r2SCAN shifted to the HSE06 gap predicts that TaSbO4 (space group No. 52) has an onset of direct absorption at 1 per μm of 4.26 eV, a computed onset above band gap of 0.08 eV, an onset of direct absorption at 10 per μm of 4.56 eV, a direct absorption at 589 nm of 0.00 per μm and an efficiency of an ideal solar cell 0.5 μm thick by direct absorption of 0.0 %.
r2SCAN+rVV10 predicts that Mg3Si4O12 (space group No. 9) has an electron mass within layers of 5.5 m_e, an electron density of states mass of 4.9 m_e, an effective density of conduction states at 300 K of 2.7e+20 per cm³, a distance to the next conduction band of 0.00 eV, a hole density of states mass of 26 m_e and an effective density of valence states at 300 K of 3.4e+21 per cm³.